Calculated properties

the intermediate in the aqueous cleavage of the B-O bond of B(OH)2-OSi(OH)3 (a cluster model of borosilicate glass) by F⁻ (6 further explicit waters, etchant at 1 mol/L, associative path; at this point: adduct) was studied in B3LYP-D4/C-PCM, where its B–O(leaving group) distance equals 1.448 Å, its d(B–F) of the new bond equals 1.483 Å and its angle between the newly formed bond and the leaving-group bond equals 108 °.
Within ωB97M-V//ωB97X-D3(BJ), the gas-phase dissociative ionization e⁻ + Sn(dmae)2 → Sn(dmae) + dmae⁺ (rearranged) + 2 e⁻ (dmae: 2-dimethylaminoethoxo) (remark: not checked against measurements) is found to have a thermodynamic threshold (T = 0 K) of 8.76 eV.
Within r2SCAN meta-GGA, a Ta-for-C substitution (TaC) in silicon carbodiimide nitride (space group Aea2) (remark: the spin is unsure) is found to have a number of unpaired electrons (q = +2) of 1, a number of unpaired electrons (q = +1) of 0.0, a number of unpaired electrons (q = 0) of 1, a number of unpaired electrons (q = -1) of 0.0, a number of unpaired electrons (q = -2) of 1 and a number of unpaired electrons (q = -3) of 0.0.
The removal of one surface atom as SiI(g) on initially unpassivated, dimerized silicon (100) in the buckled p(2×2) structure, after adsorbing 3.4 iodine atoms per nm² (1.18 nm² slab cell) was studied in r2SCAN+rVV10 (remark: not checked against measurements; an upper bound), where its energy required for removal at the least strongly held site found, any ligands being taken from the surface equals 5.95 eV.
The Mn interstitial (Mn$_\text{i}$) in zinc-blende boron phosphide (space group F-43m) was studied in DD-RSH-CAM, where its Mn–B nearest-neighbour bond length for charge +2 equals 2.07 Å, its Mn–B nearest-neighbour bond length for charge +1 equals 2.00 Å and its Mn–B nearest-neighbour bond length for charge 0 equals 2.02 Å.
Ni(CH3NC(CH3)NCH2)(Me-amd) adsorbed on Al-terminated NiAl(100) (Me-amd: N,N'-dimethylacetamidinate) was studied in rev-vdW-DF2 (remark: this method missed its lab check; some starts fell apart, so it may be short-lived), where its ΔE$_{f}$ [Ni(s), CH$_{4}$(g), NH$_{3}$(g), H$_{2}$(g) reference] equals 4.05 eV.
Within PBEsol ΔSCF on r2SCAN+rVV10 geometries, a surface Hf atom (bonded to 5 O, and to F of the adsorbate; 0.9 Å below the adsorbate-free surface's top heavy atom; one of 2 alike) beside reacted XeF2 (split into Xe (on Hf) and 2 × F (on Hf)) on bare monoclinic-phase HfO$_{2}$ (001) substrate (adsorbate coverage of 0.95 per nm²) (remark: its lab check passed, but had no case like this; the surface is metastable, as it has a lower form; its calibration, in a metal, may not carry over; other products may be lower; less sure for a transition metal in a compound) is found to have a Hf 4f7/2 binding energy (referenced to the vacuum level of the adsorbate-free surface, calibrated to one measured line) of 21.61 eV.
Within r2SCAN meta-GGA, a vacancy of W in 2H-WS2 (space group P63/mmc) (net spin 0 μB at charge 0 and 1 μB at charge -1) (remark: this method missed its lab check) is found to have an E(0/−) - E$_{VBM}$ of 0.10 eV and an E$_{CBM}$ - E(0/−) of 0.98 eV.
The 14 O atoms (those within 4 Å of the defect) at an O vacancy holding two H (charge 0; as two H on metals; the missing O was bonded to 2 Ga and 1 Zn; nearest metals Ga at 1.8 Å, Ga at 1.9 Å, Zn at 2.5 Å, Ga at 2.6 Å and Zn at 3.2 Å) in amorphous In-Ga-Zn oxide (In:Ga:Zn = 1:3:6) was studied in r2SCAN meta-GGA (remark: not checked against measurements; a learned potential made the glass), where its initial-state ⟨E$_{B}$(defect) − E$_{B}$(no defect)⟩ for the O 1s level of the same atoms equals 0.08 eV.
Within PBEsol on HSE06 geometries, a F–Nb defect pair (F$_\text{i}$–Nb$_\text{Zr}$) in monoclinic zirconium dioxide (charge -2, spin 1, about C1 symmetry, nucleus: F with 3 Zr at 2.20 to 2.40 Å and 5 O at 2.30 to 2.53 Å, part of the defect, 3.28 Å from the atom with the most spin) is found to have a net unpaired spin inside the atomic Voronoi polyhedron of 0.008 electrons.
Within r2SCAN meta-GGA, an In atom (with a share of the trapped electrons; neighbours O at 2.04, 2.19 and 2.51 Å; nearest metal In at 2.88 Å; 2.97 Å from the defect) at an O vacancy holding one H (charge -1; as H on metal; the missing O was bonded to 3 In; nearest metals In at 1.8 Å, In at 2.0 Å, In at 3.0 Å, In at 3.5 Å and Zn at 3.5 Å) in amorphous In-Zn oxide (In:Zn = 2:1) (remark: a learned potential made the glass; it may ionize in a larger cell; metals trap two of the electrons, and in HSE06 such forms are almost never as stable as charge +1; includes a lasting rearrangement of the glass) is found to have an increase in s-electron count within the atomic sphere relative to the same atom without the defect of 0.28.
Within r2SCAN on HSE06 geometries, Ti on Ga's site next to Zn on Ga's site in β-Ga2O3 (space group C2/m) (charge +1, spin 1/2, on the Ga site with 4 O at a mean 1.84 Å and the Ga site with 6 O at a mean 2.00 Å, about C1 symmetry, nucleus: Ga with 4 O at 1.81 to 1.91 Å, 1.91 Å from the atom with the most spin) is found to have a nuclear quadrupole coupling constant (NQCC) of gallium-69 of 27.6 MHz and a net unpaired spin inside the atomic Voronoi polyhedron of -0.006 electrons.